We ran r²SCAN+rVV10 on Br6CrCs2In (space group Fm-3m) (remark: not the ground state) and found that its calculated band gap E_g is 1.1 eV.